Relaxed structures from a DFT study of Ni(CH3CH(CH3)NC(CH3)NC(CH3)CH3)(iPr-amd) adsorbed on Al-terminated NiAl(100)

They can include metastable forms and reference structures, such as a clean host or a free molecule. Learned potentials proposed many of the starting structures, and made any amorphous part.

A slab (Al72C16H33N4Ni55), relaxed in rev-vdW-DF2 with the first 72 atoms held:
180
Lattice="12.2214 0 0 0 12.2214 0 0 0 27.5" pbc="T T F"
Al 2.037 0 6
Al 6.111 0 6
Al 10.184 0 6
Al 0 2.037 6
Al 4.074 2.037 6
Al 8.148 2.037 6
Al 2.037 4.074 6
Al 6.111 4.074 6
Al 10.184 4.074 6
Al 0 6.111 6
Al 4.074 6.111 6
Al 8.148 6.111 6
Al 2.037 8.148 6
Al 6.111 8.148 6
Al 10.184 8.148 6
Al 0 10.184 6
Al 4.074 10.184 6
Al 8.148 10.184 6
Ni 0 0 7.44
Ni 4.074 0 7.44
Ni 8.148 0 7.44
Ni 2.037 2.037 7.44
Ni 6.111 2.037 7.44
Ni 10.184 2.037 7.44
Ni 0 4.074 7.44
Ni 4.074 4.074 7.44
Ni 8.148 4.074 7.44
Ni 2.037 6.111 7.44
Ni 6.111 6.111 7.44
Ni 10.184 6.111 7.44
Ni 0 8.148 7.44
Ni 4.074 8.148 7.44
Ni 8.148 8.148 7.44
Ni 2.037 10.184 7.44
Ni 6.111 10.184 7.44
Ni 10.184 10.184 7.44
Al 2.037 0 8.881
Al 6.111 0 8.881
Al 10.184 0 8.881
Al 0 2.037 8.881
Al 4.074 2.037 8.881
Al 8.148 2.037 8.881
Al 2.037 4.074 8.881
Al 6.111 4.074 8.881
Al 10.184 4.074 8.881
Al 0 6.111 8.881
Al 4.074 6.111 8.881
Al 8.148 6.111 8.881
Al 2.037 8.148 8.881
Al 6.111 8.148 8.881
Al 10.184 8.148 8.881
Al 0 10.184 8.881
Al 4.074 10.184 8.881
Al 8.148 10.184 8.881
Ni 0 0 10.321
Ni 4.074 0 10.321
Ni 8.148 0 10.321
Ni 2.037 2.037 10.321
Ni 6.111 2.037 10.321
Ni 10.184 2.037 10.321
Ni 0 4.074 10.321
Ni 4.074 4.074 10.321
Ni 8.148 4.074 10.321
Ni 2.037 6.111 10.321
Ni 6.111 6.111 10.321
Ni 10.184 6.111 10.321
Ni 0 8.148 10.321
Ni 4.074 8.148 10.321
Ni 8.148 8.148 10.321
Ni 2.037 10.184 10.321
Ni 6.111 10.184 10.321
Ni 10.184 10.184 10.321
Al 12.206 10.159 11.748
Al 10.152 12.21 11.749
Al 2.052 0.027 11.755
Al 4.063 2.04 11.794
Al 8.136 2.033 11.762
Al 0.025 2.056 11.773
Al 2.037 4.067 11.794
Al 6.087 4.073 11.802
Al 10.193 4.085 11.766
Al 4.082 6.103 11.79
Al 8.148 6.111 11.771
Al 12.22 6.112 11.791
Al 2.047 8.136 11.76
Al 10.213 8.132 11.765
Al 6.102 8.159 11.782
Al 4.096 10.177 11.8
Al 8.125 10.21 11.774
Al 6.111 12.212 11.781
Ni 10.198 1.993 13.131
Ni 8.188 8.164 13.097
Ni 1.992 10.192 13.105
Ni 6.092 1.991 13.232
Ni 8.115 4.112 13.19
Ni 2.036 6.109 13.226
Ni 10.185 10.187 13.179
Ni 12.175 12.197 13.158
Ni 4.119 0.02 13.33
Ni 0.04 4.129 13.304
Ni 4.027 4.087 13.302
Ni 6.077 6.091 13.333
Ni 10.218 6.119 13.323
Ni 4.132 8.072 13.336
Ni 12.209 8.112 13.327
Ni 8.113 12.214 13.346
Ni 2.064 2.06 13.366
Ni 6.124 10.283 13.378
Al 8.192 2.092 14.547
Al 10.159 4.012 14.535
Al 2.053 8.207 14.534
Al 1.975 12.149 14.504
Al 10.202 0.005 14.621
Al 12.174 2.019 14.585
Al 8.161 6.145 14.621
Al 6.223 8.183 14.573
Al 10.132 8.182 14.645
Al 8.209 10.124 14.626
Al 4.006 10.167 14.605
Al 12.209 10.19 14.619
Al 4.092 2.013 14.703
Al 6.154 4.011 14.698
Al 4.044 6.072 14.743
Al 6.119 0.075 14.781
Al 2.017 4.099 14.765
Al 0.004 6.119 14.77
Ni 4.299 3.829 16.272
H 2.321 0.858 16.433
N 1.829 4.966 16.452
H 8.019 11.838 16.618
N 6.224 0.604 16.717
N 4.17 1.786 16.674
C 0.549 5.707 16.741
N 4.077 5.749 16.683
H 5.887 6.704 16.691
H 11.609 3.869 17.018
H 1.608 7.605 17.098
C 2.965 1.113 17.315
C 5.358 1.395 17.319
C 2.958 5.138 17.263
H 4.105 8.341 17.341
H 3.926 11.364 17.35
C 7.411 0.044 17.438
H 12.084 7.66 17.403
C 11.736 4.86 17.485
H 10.752 5.362 17.486
C 5.15 6.431 17.475
C 0.757 7.022 17.5
H 8.43 1.977 17.566
H 1.776 2.891 17.653
H 6.425 10.356 17.724
H 6.254 4.641 17.968
C 3.288 11.998 17.985
C 8.345 1.038 18.137
C 4.662 7.747 18.084
H 2.344 11.454 18.145
H 9.351 0.591 18.172
C 2.064 1.974 18.182
C 7.011 11.077 18.313
H 1.145 1.406 18.401
H 5.537 8.335 18.4
H 12.014 4.692 18.545
C 5.949 5.579 18.459
H 0.933 6.88 18.582
C 5.53 1.874 18.738
H 6.865 6.129 18.73
H 7.922 10.566 18.663
H 6.321 2.636 18.786
C 2.798 5.1 18.769
H 1.832 4.653 19.02
H 4.024 7.604 18.967
H 3.771 12.124 18.966
H 2.53 2.238 19.143
H 4.602 2.344 19.079
H 8.049 1.272 19.168
H 3.579 4.491 19.242
H 2.835 6.098 19.227
H 6.422 11.368 19.196
H 5.805 1.068 19.43
H 5.409 5.35 19.387

A slab (Al72C16H33N4Ni55), relaxed in rev-vdW-DF2 with the first 72 atoms held:
180
Lattice="12.2214 0 0 0 12.2214 0 0 0 27.5" pbc="T T F"
Al 2.037 0 6
Al 6.111 0 6
Al 10.184 0 6
Al 0 2.037 6
Al 4.074 2.037 6
Al 8.148 2.037 6
Al 2.037 4.074 6
Al 6.111 4.074 6
Al 10.184 4.074 6
Al 0 6.111 6
Al 4.074 6.111 6
Al 8.148 6.111 6
Al 2.037 8.148 6
Al 6.111 8.148 6
Al 10.184 8.148 6
Al 0 10.184 6
Al 4.074 10.184 6
Al 8.148 10.184 6
Ni 0 0 7.44
Ni 4.074 0 7.44
Ni 8.148 0 7.44
Ni 2.037 2.037 7.44
Ni 6.111 2.037 7.44
Ni 10.184 2.037 7.44
Ni 0 4.074 7.44
Ni 4.074 4.074 7.44
Ni 8.148 4.074 7.44
Ni 2.037 6.111 7.44
Ni 6.111 6.111 7.44
Ni 10.184 6.111 7.44
Ni 0 8.148 7.44
Ni 4.074 8.148 7.44
Ni 8.148 8.148 7.44
Ni 2.037 10.184 7.44
Ni 6.111 10.184 7.44
Ni 10.184 10.184 7.44
Al 2.037 0 8.881
Al 6.111 0 8.881
Al 10.184 0 8.881
Al 0 2.037 8.881
Al 4.074 2.037 8.881
Al 8.148 2.037 8.881
Al 2.037 4.074 8.881
Al 6.111 4.074 8.881
Al 10.184 4.074 8.881
Al 0 6.111 8.881
Al 4.074 6.111 8.881
Al 8.148 6.111 8.881
Al 2.037 8.148 8.881
Al 6.111 8.148 8.881
Al 10.184 8.148 8.881
Al 0 10.184 8.881
Al 4.074 10.184 8.881
Al 8.148 10.184 8.881
Ni 0 0 10.321
Ni 4.074 0 10.321
Ni 8.148 0 10.321
Ni 2.037 2.037 10.321
Ni 6.111 2.037 10.321
Ni 10.184 2.037 10.321
Ni 0 4.074 10.321
Ni 4.074 4.074 10.321
Ni 8.148 4.074 10.321
Ni 2.037 6.111 10.321
Ni 6.111 6.111 10.321
Ni 10.184 6.111 10.321
Ni 0 8.148 10.321
Ni 4.074 8.148 10.321
Ni 8.148 8.148 10.321
Ni 2.037 10.184 10.321
Ni 6.111 10.184 10.321
Ni 10.184 10.184 10.321
Al 6.079 8.138 11.748
Al 4.084 10.168 11.747
Al 2.046 0.029 11.762
Al 8.151 2.03 11.752
Al 0.042 2.054 11.775
Al 4.072 2.051 11.785
Al 2.013 4.071 11.802
Al 6.1 4.073 11.752
Al 10.208 4.107 11.783
Al 4.054 6.12 11.778
Al 8.156 6.103 11.775
Al 12.197 6.102 11.82
Al 2.016 8.136 11.766
Al 10.194 8.134 11.802
Al 8.165 10.208 11.763
Al 12.205 10.163 11.792
Al 6.128 12.214 11.757
Al 10.191 12.198 11.761
Ni 10.225 2.045 13.073
Ni 8.096 8.185 13.096
Ni 2.08 10.195 13.104
Ni 0.001 0.038 13.241
Ni 6.156 1.96 13.235
Ni 8.205 4.05 13.228
Ni 2.011 6.116 13.244
Ni 6.103 10.172 13.158
Ni 4.119 12.194 13.211
Ni 8.176 0.001 13.286
Ni 3.999 4.14 13.27
Ni 6.054 6.147 13.259
Ni 4.081 8.133 13.319
Ni 10.168 10.226 13.341
Ni 2.038 2.068 13.369
Ni 12.213 4.06 13.373
Ni 12.149 8.064 13.386
Ni 10.215 6.024 13.456
Al 6.114 4.044 14.447
Al 2.019 8.212 14.541
Al 10.216 0.105 14.616
Al 4.128 2.039 14.569
Al 8.148 2.011 14.621
Al 8.087 6.15 14.551
Al 6.16 8.191 14.627
Al 10.045 8.164 14.608
Al 0.058 10.211 14.594
Al 4.079 10.186 14.626
Al 8.098 10.168 14.644
Al 2.072 12.145 14.557
Al 6.119 12.156 14.64
Al 0.043 1.963 14.739
Al 4.085 6.12 14.725
Al 10.083 3.849 14.766
Al 2.047 4.132 14.769
Al 0.018 6.067 14.816
N 9.217 2.377 16.207
Ni 11.948 3.88 16.202
C 10.247 1.283 16.384
N 2.348 5.037 16.48
N 11.633 1.907 16.61
C 3.69 5.678 16.723
H 2.136 1.199 16.802
H 7.512 4.572 16.773
N 0.13 5.775 16.799
H 4.767 3.779 16.878
H 10.487 6.609 16.973
H 12.182 8.443 17.034
H 9.211 4.944 17.122
H 8.889 11.982 17.077
H 6.575 2.299 17.202
H 2.803 7.649 17.161
C 1.338 5.37 17.325
H 4.567 7.574 17.292
C 9.833 0.221 17.412
C 4.692 4.752 17.394
H 5.686 5.223 17.402
H 10.572 11.628 17.446
C 8.649 2.875 17.506
C 8.342 4.364 17.465
C 3.641 7.007 17.49
H 1.864 2.776 17.575
C 11.357 6.514 17.65
C 1.675 1.695 17.671
H 0.094 0.287 17.792
C 0.184 1.39 17.779
C 7.378 2.134 17.94
C 11.839 7.937 17.949
H 7.516 1.052 18.04
H 9.435 2.728 18.266
H 9.673 0.572 18.445
H 4.434 4.535 18.45
H 11.003 8.522 18.365
H 8.045 4.729 18.461
H 2.197 1.33 18.568
H 3.572 6.896 18.587
H 0.439 7.957 18.68
H 10.729 4.752 18.796
C 1.596 5.363 18.811
H 7.025 2.526 18.908
C 10.849 5.836 18.928
H 2.593 4.964 19.006
C 11.917 1.94 19.126
H 12.039 3.032 19.14
H 9.862 6.258 19.171
H 10.867 1.718 19.34
H 0.879 4.699 19.307
H 1.513 6.353 19.282
H 11.5 6.021 19.791
H 0.3 1.516 19.945
